Calculated properties

DFT (LDA) gives Hg4SeS3 (space group P-43m) (remark: doubtful) an isotropic shear modulus μ (Hill approximation) of 14.25 GPa, a Hill Young's modulus E_H of 39.74 GPa, an elastic stiffness coefficient c11 of 72.37 GPa, an elastic stiffness coefficient c12 of 58.21 GPa, an elastic stiffness coefficient c44 of 22.68 GPa and a Poisson's ratio (Voigt–Reuss–Hill average) of 0.395.

DFT (r2SCAN) predicts that hexagonal Ta5Si3 (space group P63/mcm) (remark: doubtful: it includes the strain energy of another functional's geometry) has a formation energy from the elements of -0.53 eV atom⁻¹. Experimentally, Ta5Si3 (I4/mcm) has a formation enthalpy of -76 kcal/mol (298 K).

PBE+D3(BJ) gives Hf2SnS6 (space group P-3m1) a D_calc of 5.638 g/cm3, an average distance from each atom to its closest neighbor of 2.550 Å, a unit cell dimension a of 3.620 Å, a unit-cell parameter c of 17.34 Å and an average distance from the Sn site to its 6 nearest neighbors of 2.569 Å.

DFT (PBEsol) predicts that fluorite hafnium oxide (at 8 GPa) has a lowest zone-center optical phonon frequency (negative if imaginary) of 266.6 cm⁻¹ and a relative permittivity ε_r (electronic contribution, averaged over directions) of 5.215. In experiments on HfO2 (phase not stated) at ambient pressure, the electronic permittivity is 4 (refractive index squared).

DFT (PBE) predicts that BiSbO4 (space group I41/a) has a unit cell dimension a of 5.391 Å, a unit-cell parameter c of 11.62 Å, a D_calc of 7.763 g/cm3, an average distance from each atom to its closest neighbor of 2.014 Å, a min. Bi–1NN distance of 2.431 Å and a longest center-to-vertex distance in the Bi coordination polyhedron of 2.519 Å.

DFT (PBEsol) gives ZrGe2SiO8 (space group C2) (C2 order with 50% unlike pairs) a cell volume per atom of 17.0 Å^3/atom.

HSE03 gives Li2BaSi4 (space group Ima2) a calculated band gap E_g of 1.19 eV.

DFT (PBE) predicts that ZrTiSiGe (space group Pmm2) has a density of electronic states g(E) within roughly 0.2 eV on either side of the Fermi level of 0.499 states/eV per atom.

DFT (PBE) gives HfZr2O6 (space group P-3m1) (at 8 GPa) a unit cell dimension a of 3.574 Å, a unit-cell parameter c of 8.758 Å, a D_calc of 7.830 g/cm3, an average distance from each atom to its closest neighbor of 2.185 Å, a min. Zr–1NN distance of 2.190 Å and a longest center-to-vertex distance in the Zr coordination polyhedron of 2.197 Å.

PET-OMat-S (machine-learned potential) predicts that SnGe2O6 (space group C2) (-2.4% biaxial strain in the (001) plane) has a strain energy of 3.071 meV atom⁻¹ and a half-trace of the in-plane stress tensor (compression negative) of -1.325 GPa.

PET-OMat-S (machine-learned potential) predicts that VRu2NbO8 (space group Pm) (remark: without LO-TO splitting) has a maximum zone-center phonon frequency (no LO-TO splitting) of 708 cm⁻¹.

r2SCAN+D3(BJ) predicts that a two-dimensional structure of Ge3Si3P4As2 (+1% biaxial strain in its plane) (remark: doubtful) has an IP of 5.81 eV.